Computed values

In-Ga-Zn oxide (amorphous, 1:2:1 metal atomic ratio), O atom (bonded to 1 In, 1 Ga and 1 Zn; 3.68 Å from the defect) at an O vacancy (charge 0; the missing O was bonded to 1 In and 2 Ga; nearest metals In at 1.6 Å, Ga at 1.7 Å, Ga at 2.1 Å, Ga at 3.5 Å and Ga at 3.7 Å)
functional: r2SCAN meta-GGA
remark: not checked against measurements; a learned potential made the glass; with the core hole its sign may differ
initial-state ΔBE(O 1s) vs. the O mean in the defect-free film: -0.10 eV
O 1s binding energy shift in the initial-state approximation, relative to the same atom without the defect: -0.04 eV

In-Ga-Zn oxide (amorphous, 3:1:1 metal atomic ratio), O atom (bonded to 3 In and 1 Ga; to 2 In and 1 Ga without the defect; 3.31 Å from the defect) at an O vacancy holding two H (charge +2; as one H on metal and a hydroxyl; the missing O was bonded to 3 In and 1 Ga; nearest metals Ga at 1.7 Å, In at 2.3 Å, In at 2.6 Å, In at 2.9 Å and In at 3.3 Å)
functional: r2SCAN meta-GGA
remark: not checked against measurements; a learned potential made the glass; without the cell's charged background, about 0.2 eV higher per unit of positive charge; with the core hole its sign may differ
initial-state ΔBE(O 1s) vs. the O mean in the defect-free film: 0.55 eV
O 1s binding energy shift in the initial-state approximation, relative to the same atom without the defect: 0.29 eV

amorphous Ga-Zn oxide (Ga:Zn = 1:2), O atom (bonded to 1 Ga and 3 Zn; 3.71 Å from the defect) at an O vacancy holding two H (charge +2; as one H on metal and a hydroxyl; the missing O was bonded to 2 Ga and 1 Zn; nearest metals Ga at 1.8 Å, Ga at 1.9 Å, Zn at 2.3 Å, Zn at 2.7 Å and Zn at 3.6 Å)
functional: r2SCAN meta-GGA
remark: not checked against measurements; a learned potential made the glass; without the cell's charged background, about 0.2 eV higher per unit of positive charge; with the core hole its sign may differ
initial-state ΔBE(O 1s) vs. the O mean in the defect-free film: 0.72 eV
O 1s binding energy shift in the initial-state approximation, relative to the same atom without the defect: 0.22 eV

reduced-density amorphous InGaZnO4 (ρ = 5.53 g cm⁻³), O atom (bonded to 1 In and 3 Zn; 2.90 Å from the defect) at interstitial H (charge -1; as H on metal; nearest metals In at 2.0 Å, In at 2.0 Å, Zn at 2.4 Å, Zn at 2.9 Å and In at 3.1 Å)
functional: r2SCAN meta-GGA
remark: not checked against measurements; a learned potential made the glass; usually not the lowest form at this charge; without the cell's charged background, about 0.2 eV higher per unit of positive charge; with the core hole its sign may differ
initial-state ΔBE(O 1s) vs. the O mean in the defect-free film: 0.10 eV
O 1s binding energy shift in the initial-state approximation, relative to the same atom without the defect: -0.02 eV

amorphous In-Ga-Zn oxide (In:Ga:Zn = 1:3:6), O atom (of a hydroxyl; neighbours Zn at 1.96 Å (which has 4 O), Zn at 1.96 Å (5 O); H at 0.974 Å; 0.97 Å from the defect) at interstitial H (charge -1; as a hydroxyl; nearest metals Zn at 2.4 Å, Zn at 2.4 Å, Zn at 2.6 Å, Zn at 2.7 Å and In at 2.7 Å)
functional: r2SCAN meta-GGA
remark: not checked against measurements; a learned potential made the glass; it may ionize in a larger cell; metals trap two of the electrons, and in HSE06 such forms are almost never as stable as charge +1; without the cell's charged background, about 0.2 eV higher per unit of positive charge; with the core hole its sign may differ
initial-state ΔBE(O 1s) vs. the O mean in the defect-free film: 0.18 eV
O 1s binding energy shift in the initial-state approximation, relative to the same atom without the defect: 0.86 eV

amorphous In-Ga oxide (In:Ga = 3:1), O atom (bonded to 3 In; 2.57 Å from the defect) at interstitial H (charge -1; as H on metal; nearest metals In at 1.9 Å, In at 2.0 Å, Ga at 3.0 Å, In at 3.1 Å and In at 3.4 Å)
functional: r2SCAN meta-GGA
remark: not checked against measurements; a learned potential made the glass; usually not the lowest form at this charge; includes a lasting rearrangement of the glass; without the cell's charged background, about 0.2 eV higher per unit of positive charge; with the core hole its sign may differ
initial-state ΔBE(O 1s) vs. the O mean in the defect-free film: -0.51 eV
O 1s binding energy shift in the initial-state approximation, relative to the same atom without the defect: -0.29 eV

In-Ga-Zn oxide (amorphous, 10:1:1 metal atomic ratio), O atom (neighbours Zn at 1.99 Å (which has 4 O), In at 2.17 Å (5 O), In at 2.28 Å (6 O), In at 2.38 Å (6 O); 2.6 Å from the defect) at an O vacancy (charge +2; the missing O was bonded to 3 In; nearest metals In at 2.4 Å, In at 2.6 Å, In at 2.9 Å, In at 2.9 Å and Zn at 3.2 Å)
functional: r2SCAN meta-GGA
remark: not checked against measurements; a learned potential made the glass; without the cell's charged background, about 0.2 eV higher per unit of positive charge; with the core hole its sign may differ
initial-state ΔBE(O 1s) vs. the O mean in the defect-free film: 0.72 eV
O 1s binding energy shift in the initial-state approximation, relative to the same atom without the defect: 1.05 eV

In2O3 (amorphous), O atom (bonded to 4 In; to 3 In without the defect; 2.86 Å from the defect) at interstitial H (charge -1; as H on metal; nearest metals In at 1.9 Å, In at 2.0 Å, In at 2.8 Å, In at 2.8 Å and In at 3.3 Å)
functional: r2SCAN meta-GGA
remark: not checked against measurements; a learned potential made the glass; usually not the lowest form at this charge; without the cell's charged background, about 0.2 eV higher per unit of positive charge; with the core hole its sign may differ
initial-state ΔBE(O 1s) vs. the O mean in the defect-free film: -0.33 eV
O 1s binding energy shift in the initial-state approximation, relative to the same atom without the defect: -0.09 eV

In-Ga-Zn oxide (amorphous, 3:1:2 metal atomic ratio), O atom (bonded to 3 In; 2.94 Å from the defect) at interstitial H (charge +1; as a hydroxyl; nearest metals In at 2.6 Å, In at 2.7 Å, Ga at 2.9 Å, In at 3.0 Å and Ga at 3.1 Å)
functional: r2SCAN meta-GGA
remark: not checked against measurements; a learned potential made the glass; without the cell's charged background, about 0.2 eV higher per unit of positive charge; with the core hole its sign may differ
initial-state ΔBE(O 1s) vs. the O mean in the defect-free film: -0.04 eV
O 1s binding energy shift in the initial-state approximation, relative to the same atom without the defect: 0.04 eV

Ga2O3 (amorphous), O atom (bonded to 3 Ga; to 2 Ga without the defect; 3.43 Å from the defect) at an O vacancy (charge 0; the missing O was bonded to 3 Ga; nearest metals Ga at 1.3 Å, Ga at 1.7 Å, Ga at 2.4 Å, Ga at 3.3 Å and Ga at 3.7 Å)
functional: r2SCAN meta-GGA
remark: not checked against measurements; a learned potential made the glass; with the core hole its sign may differ
initial-state ΔBE(O 1s) vs. the O mean in the defect-free film: 0.13 eV
O 1s binding energy shift in the initial-state approximation, relative to the same atom without the defect: 0.85 eV

amorphous oxide of Ga and Zn in the atomic ratio 1:5, O atom (neighbours Zn at 1.84 Å (which has 4 O), Zn at 1.89 Å (4 O), Zn at 1.91 Å (3 O); 2.93 Å from the defect) at interstitial H (charge -1; as H on metal; nearest metals Zn at 1.6 Å, Zn at 1.7 Å, Zn at 3.2 Å, Zn at 3.2 Å and Zn at 3.2 Å)
functional: r2SCAN meta-GGA
remark: not checked against measurements; a learned potential made the glass; usually not the lowest form at this charge; without the cell's charged background, about 0.2 eV higher per unit of positive charge; with the core hole its sign may differ
initial-state ΔBE(O 1s) vs. the O mean in the defect-free film: -0.87 eV
O 1s binding energy shift in the initial-state approximation, relative to the same atom without the defect: -0.95 eV

amorphous In-Ga-Zn oxide (In:Ga:Zn = 1:3:2), O atom (bonded to 1 Ga and 2 Zn; 3.58 Å from the defect) at interstitial H (charge -1; as a hydroxyl; nearest metals Ga at 2.5 Å, Zn at 2.5 Å, Ga at 2.6 Å, In at 3.0 Å and Zn at 3.4 Å)
functional: r2SCAN meta-GGA
remark: not checked against measurements; a learned potential made the glass; metals trap two of the electrons, and in HSE06 such forms are almost never as stable as charge +1; without the cell's charged background, about 0.2 eV higher per unit of positive charge; with the core hole its sign may differ
initial-state ΔBE(O 1s) vs. the O mean in the defect-free film: -0.45 eV
O 1s binding energy shift in the initial-state approximation, relative to the same atom without the defect: 0.02 eV

amorphous In-Ga-Zn oxide (In:Ga:Zn = 3:2:1), O atom (bonded to 2 In and 2 Ga; 3.64 Å from the defect) at an O vacancy (charge +2; the missing O was bonded to 2 In and 1 Ga; nearest metals In at 2.2 Å, Ga at 2.3 Å, In at 2.6 Å, In at 3.0 Å and Ga at 3.4 Å)
functional: r2SCAN meta-GGA
remark: not checked against measurements; a learned potential made the glass; without the cell's charged background, about 0.2 eV higher per unit of positive charge; with the core hole its sign may differ
initial-state ΔBE(O 1s) vs. the O mean in the defect-free film: 0.97 eV
O 1s binding energy shift in the initial-state approximation, relative to the same atom without the defect: 0.26 eV

In-Ga-Zn oxide (amorphous, 4:2:3 metal atomic ratio), O atom (bonded to 1 Ga and 1 Zn; to 1 In, 1 Ga and 1 Zn without the defect; 2.16 Å from the defect) at an O vacancy (charge +2; the missing O was bonded to 1 In, 2 Ga and 1 Zn; nearest metals In at 2.2 Å, Ga at 2.2 Å, Ga at 2.4 Å, Zn at 3.1 Å and Ga at 3.2 Å)
functional: r2SCAN meta-GGA
remark: not checked against measurements; a learned potential made the glass; the structure isn't a minimum in HSE06; without the cell's charged background, about 0.2 eV higher per unit of positive charge; with the core hole its sign may differ
initial-state ΔBE(O 1s) vs. the O mean in the defect-free film: -0.09 eV
O 1s binding energy shift in the initial-state approximation, relative to the same atom without the defect: -0.13 eV

In-Ga-Zn oxide (amorphous, 2:1:1 metal atomic ratio), O atom (bonded to 1 In, 1 Ga and 1 Zn; to 1 In, 1 Ga and 2 Zn without the defect; 2.57 Å from the defect) at an O vacancy holding one H (charge -1; as H on metal; the missing O was bonded to 2 In and 2 Zn; nearest metals Zn at 1.5 Å, In at 2.1 Å, In at 2.2 Å, Zn at 2.4 Å and In at 3.4 Å)
functional: r2SCAN meta-GGA
remark: not checked against measurements; a learned potential made the glass; it may ionize in a larger cell; metals trap two of the electrons, and in HSE06 such forms are almost never as stable as charge +1; without the cell's charged background, about 0.2 eV higher per unit of positive charge; with the core hole its sign may differ
initial-state ΔBE(O 1s) vs. the O mean in the defect-free film: -0.10 eV
O 1s binding energy shift in the initial-state approximation, relative to the same atom without the defect: -0.52 eV

In-Ga-Zn oxide (amorphous, 2:1:2 metal atomic ratio), O atom (bonded to 2 In and 2 Zn; 2.99 Å from the defect) at an O vacancy holding one H (charge +1; as H on metal; the missing O was bonded to 1 In, 1 Ga and 1 Zn; nearest metals Ga at 1.8 Å, Zn at 1.9 Å, In at 2.2 Å, In at 3.5 Å and Ga at 3.5 Å)
functional: r2SCAN meta-GGA
remark: not checked against measurements; a learned potential made the glass; without the cell's charged background, about 0.2 eV higher per unit of positive charge; with the core hole its sign may differ
initial-state ΔBE(O 1s) vs. the O mean in the defect-free film: 0.00 eV
O 1s binding energy shift in the initial-state approximation, relative to the same atom without the defect: 0.27 eV

In-Ga-Zn oxide (amorphous, 4:1:1 metal atomic ratio), O atom (bonded to 2 In and 1 Ga; 2.77 Å from the defect) at an O vacancy holding one H (charge +1; as H on metal; the missing O was bonded to 3 In and 1 Ga; nearest metals In at 2.2 Å, In at 2.3 Å, Zn at 2.8 Å, In at 2.8 Å and Ga at 3.3 Å)
functional: r2SCAN meta-GGA
remark: not checked against measurements; a learned potential made the glass; without the cell's charged background, about 0.2 eV higher per unit of positive charge; with the core hole its sign may differ
initial-state ΔBE(O 1s) vs. the O mean in the defect-free film: -0.08 eV
O 1s binding energy shift in the initial-state approximation, relative to the same atom without the defect: 0.03 eV

amorphous In-Ga oxide (In:Ga = 1:5), O atom (bonded to 1 In and 2 Ga; 2.66 Å from the defect) at an O vacancy (charge 0; the missing O was bonded to 4 Ga; nearest metals Ga at 1.3 Å, Ga at 1.6 Å, Ga at 2.3 Å, Ga at 2.3 Å and Ga at 3.4 Å)
functional: r2SCAN meta-GGA
remark: not checked against measurements; a learned potential made the glass; with the core hole its sign may differ
initial-state ΔBE(O 1s) vs. the O mean in the defect-free film: 0.08 eV
O 1s binding energy shift in the initial-state approximation, relative to the same atom without the defect: 0.07 eV

In-Ga-Zn oxide (amorphous, 2:1:3 metal atomic ratio), O atom (neighbours Zn at 2.02 Å (which has 4 O), Zn at 2.04 Å (4 O), In at 2.12 Å (5 O), Zn at 2.21 Å (5 O); 2.69 Å from the defect) at an O vacancy (charge +2; the missing O was bonded to 2 In and 1 Zn; nearest metals Zn at 2.1 Å, In at 2.2 Å, In at 2.3 Å, In at 3.3 Å and Zn at 3.5 Å)
functional: r2SCAN meta-GGA
remark: not checked against measurements; a learned potential made the glass; without the cell's charged background, about 0.2 eV higher per unit of positive charge; with the core hole its sign may differ
initial-state ΔBE(O 1s) vs. the O mean in the defect-free film: 0.33 eV
O 1s binding energy shift in the initial-state approximation, relative to the same atom without the defect: 0.57 eV

amorphous oxide of In and Zn in the atomic ratio 1:2, O atom (bonded to 1 In and 2 Zn; 3.59 Å from the defect) at interstitial H (charge -1; as H on metal; nearest metals Zn at 1.6 Å, In at 1.9 Å, Zn at 2.7 Å, Zn at 2.8 Å and Zn at 2.8 Å)
functional: r2SCAN meta-GGA
remark: not checked against measurements; a learned potential made the glass; the structure isn't a minimum in HSE06; usually not the lowest form at this charge; without the cell's charged background, about 0.2 eV higher per unit of positive charge; with the core hole its sign may differ
initial-state ΔBE(O 1s) vs. the O mean in the defect-free film: 0.18 eV
O 1s binding energy shift in the initial-state approximation, relative to the same atom without the defect: 0.12 eV

amorphous oxide of In and Zn in the atomic ratio 1:5, O atom (bonded to 4 Zn; 3.12 Å from the defect) at an O vacancy holding one H (charge +1; as H on metal; the missing O was bonded to 4 Zn; nearest metals Zn at 1.9 Å, Zn at 2.0 Å, Zn at 2.0 Å, Zn at 2.8 Å and Zn at 3.1 Å)
functional: r2SCAN meta-GGA
remark: not checked against measurements; a learned potential made the glass; without the cell's charged background, about 0.2 eV higher per unit of positive charge; with the core hole its sign may differ
initial-state ΔBE(O 1s) vs. the O mean in the defect-free film: 0.24 eV
O 1s binding energy shift in the initial-state approximation, relative to the same atom without the defect: -0.05 eV

amorphous oxide of Ga and Zn in the atomic ratio 5:1, O atom (bonded to 3 Ga; 3.53 Å from the defect) at interstitial H (charge +1; as a hydroxyl; nearest metals Ga at 2.3 Å, Ga at 2.4 Å, Ga at 2.5 Å, Ga at 2.5 Å and Ga at 3.1 Å)
functional: r2SCAN meta-GGA
remark: not checked against measurements; a learned potential made the glass; without the cell's charged background, about 0.2 eV higher per unit of positive charge; with the core hole its sign may differ
initial-state ΔBE(O 1s) vs. the O mean in the defect-free film: 0.05 eV
O 1s binding energy shift in the initial-state approximation, relative to the same atom without the defect: 0.32 eV

amorphous In-Zn oxide (In:Zn = 2:1), O atom (neighbours Zn at 1.92 Å (which has 4 O), Zn at 1.97 Å (4 O), Zn at 2.03 Å (4 O), In at 2.22 Å (6 O); 2.7 Å from the defect) at an O vacancy holding two H (charge 0; as two H on metals; the missing O was bonded to 2 In and 2 Zn; nearest metals In at 2.1 Å, Zn at 2.2 Å, Zn at 2.3 Å, In at 2.3 Å and Zn at 3.3 Å)
functional: r2SCAN meta-GGA
remark: not checked against measurements; a learned potential made the glass; with the core hole its sign may differ
initial-state ΔBE(O 1s) vs. the O mean in the defect-free film: -0.27 eV
O 1s binding energy shift in the initial-state approximation, relative to the same atom without the defect: -0.29 eV

amorphous oxide of In and Zn in the atomic ratio 1:3, O atom (bonded to 4 Zn; 3.46 Å from the defect) at an O vacancy (charge +2; the missing O was bonded to 1 In and 3 Zn; nearest metals Zn at 1.7 Å, In at 2.0 Å, Zn at 2.6 Å, Zn at 3.1 Å and Zn at 3.2 Å)
functional: r2SCAN meta-GGA
remark: not checked against measurements; a learned potential made the glass; without the cell's charged background, about 0.2 eV higher per unit of positive charge; with the core hole its sign may differ
initial-state ΔBE(O 1s) vs. the O mean in the defect-free film: -0.10 eV
O 1s binding energy shift in the initial-state approximation, relative to the same atom without the defect: -0.09 eV

amorphous oxide of In and Ga in the atomic ratio 1:1, O atom (neighbours Ga at 1.90 Å (which has 5 O), In at 2.20 Å (5 O), In at 2.23 Å (6 O), In at 2.34 Å (5 O); 3.64 Å from the defect) at an O vacancy holding one H (charge -1; as H on metal; the missing O was bonded to 1 In and 2 Ga; nearest metals Ga at 1.9 Å, Ga at 2.0 Å, In at 2.2 Å, In at 3.1 Å and Ga at 3.2 Å)
functional: r2SCAN meta-GGA
remark: not checked against measurements; a learned potential made the glass; it may ionize in a larger cell; metals trap two of the electrons, and in HSE06 such forms are almost never as stable as charge +1; without the cell's charged background, about 0.2 eV higher per unit of positive charge; with the core hole its sign may differ
initial-state ΔBE(O 1s) vs. the O mean in the defect-free film: 0.00 eV
O 1s binding energy shift in the initial-state approximation, relative to the same atom without the defect: -0.29 eV